DFT results

| formula | case | method | remark | shortest bond from adsorbate F to surface Pd [Å] |
|---|---|---|---|---|
| XeF2 on the bare palladium (111) surface | coverage 0.95 per nm², intact | vdW-DF2 | at best metastable, as a reacted form is lower in r2SCAN+rVV10 | 2.12 |